Computed values

Re (P63/mmc) | r2SCAN | density of states within about 0.2 eV of the Fermi level 0.666 states/eV per atom | mean Fermi velocity 5.497 10⁵ m/s
Ag3Ni4 (I4/mmm) | PBEsol+SOC | density of states within about 0.2 eV of the Fermi level 1.201 states/eV per atom | largest spin moment on one atom 0.528 μB | largest orbital moment on one atom, in size 0.059 μB
CuAu-type IrNb, under uniaxial strain of +2% in the [001] direction | r2SCAN | density of states within about 0.2 eV of the Fermi level 0.828 states/eV per atom | mean Fermi velocity 6.297 10⁵ m/s | uniaxial stress, positive in tension 6.454 GPa
V3B2 (P4/mbm), +1.6% biaxial strain in the (001) plane | r2SCAN | density of states within about 0.2 eV of the Fermi level 0.383 states/eV per atom | energy relative to the unstrained cell 8.958 meV/atom | mean in-plane stress, positive in tension 8.814 GPa
ScPb2VO6 (P4/mmm) | LDA | density of states within about 0.2 eV of the Fermi level 0.069 states/eV per atom
CoFe7 (Fm-3m), on the lattice of CoCu7 | MS1 (remark: doubtful: the cells may be in different spin or electronic states, so their differences needn't come from the stated change) | density of states within about 0.2 eV of the Fermi level 1.028 states/eV per atom | spin polarisation near the Fermi level -74.83 % | largest spin moment on one atom 2.659 μB
Hf2ReS3Se3 (Cm), -0.5% biaxial strain in the (001) plane | HSE06+D3(BJ) | density of states within about 0.2 eV of the Fermi level 0.110 states/eV per atom | energy relative to the unstrained cell 0.424 meV/atom | mean in-plane stress, positive in tension -0.664 GPa
Al3N2P2Sb (P3m1) | HSE06 | density of states within about 0.2 eV of the Fermi level 0.143 states/eV per atom
Ag2Cu3Ru (P3m1), (0001) plane strained biaxially by +2.4% | r2SCAN | density of states within about 0.2 eV of the Fermi level 0.447 states/eV per atom | spin polarisation near the Fermi level -11.23 %
ordered SrSn0.75Si0.25 (Pmm2) | AM05 | density of states within about 0.2 eV of the Fermi level 0.453 states/eV per atom
Ca3Y (Cmmm) | WC | density of states within about 0.2 eV of the Fermi level 1.812 states/eV per atom | mean Fermi velocity 1.439 10⁵ m/s
MnP-type AsMo, applied [001]–[010] shear of +4.5% | LDA | density of states within about 0.2 eV of the Fermi level 0.609 states/eV per atom
Ge2TaTi2V (Immm) | optB88-vdW | density of states within about 0.2 eV of the Fermi level 0.607 states/eV per atom
ordered In0.75Ga0.25As0.75Sb0.25 (P4/mmm) | r2SCAN | density of states within about 0.2 eV of the Fermi level 0.505 states/eV per atom
BaFeO5Sr2 (Immm), spin-restricted | WC | density of states within about 0.2 eV of the Fermi level 0.750 states/eV per atom
Co3MnPd2 (C2/m) | PBEsol (remark: doubtful: two programs disagree under PBEsol) | density of states within about 0.2 eV of the Fermi level 1.318 states/eV per atom
IrNiSi (P4/nmm), 6 GPa | r2SCAN+rVV10 | density of states within about 0.2 eV of the Fermi level 0.744 states/eV per atom
CGe7 (Pmm2) | r2SCAN | density of states within about 0.2 eV of the Fermi level 0.050 states/eV per atom
Al5CuTi4 (P4/mmm), applied [001]–[110] shear of +0.75% | TASK | density of states within about 0.2 eV of the Fermi level 0.590 states/eV per atom
GeHfRu (P-62m) | r2SCAN-L | density of states within about 0.2 eV of the Fermi level 0.392 states/eV per atom
RhCuSn3 (I4mm), on the lattice of RhCuAl3 | BEEF-vdW | density of states within about 0.2 eV of the Fermi level 0.471 states/eV per atom
Ag4AlCa5 (P4/mmm) | r2SCAN (remark: doubtful) | density of states within about 0.2 eV of the Fermi level 0.662 states/eV per atom
AlCrFe2 (P4/mmm) | PBEsol | density of states within about 0.2 eV of the Fermi level 1.159 states/eV per atom | mean Fermi velocity 1.923 10⁵ m/s
ordered Bi2SSe0.5Te1.5 (Imm2) | BEEF-vdW | density of states within about 0.2 eV of the Fermi level 0.412 states/eV per atom
BaIrGeO6 (P312) | PBEsol | density of states within about 0.2 eV of the Fermi level 0.620 states/eV per atom | spin polarisation near the Fermi level 32.96 % | largest spin moment on one atom 0.960 μB
NiSi4TiW2 (Pm) | r2SCAN+rVV10 | density of states within about 0.2 eV of the Fermi level 0.607 states/eV per atom
GeSbZn (P-3m1) | PBEsol | density of states within about 0.2 eV of the Fermi level 0.211 states/eV per atom
Mn4Ni5 (I4/mmm), (001) plane strained biaxially by -3% | r2SCAN (remark: not the ground state) | density of states within about 0.2 eV of the Fermi level 0.668 states/eV per atom | spin polarisation near the Fermi level -50.53 % | largest spin moment on one atom 3.640 μB
MgAu5 (P-62m) | r2SCAN | density of states within about 0.2 eV of the Fermi level 0.260 states/eV per atom
Hf2VS2Se4 (P-3m1), -1.6% uniaxial strain along [0001] | rVV10 | density of states within about 0.2 eV of the Fermi level 0.275 states/eV per atom | spin polarisation near the Fermi level 75.51 % | largest spin moment on one atom 1.278 μB | energy relative to the unstrained cell 0.806 meV/atom | uniaxial stress, positive in tension -0.691 GPa
MnNi5Pd2 (I4/mmm), on the lattice of MnNi5Cu2 | BEEF-vdW | density of states within about 0.2 eV of the Fermi level 1.219 states/eV per atom | spin polarisation near the Fermi level -3.06 % | largest spin moment on one atom 2.905 μB
1T-PdSe2, applied [0001]–[1-100] shear of +3.6% | r2SCAN | density of states within about 0.2 eV of the Fermi level 0.375 states/eV per atom | mean Fermi velocity 5.032 10⁵ m/s | energy relative to the unstrained cell 1.289 meV/atom | shear stress 0.576 GPa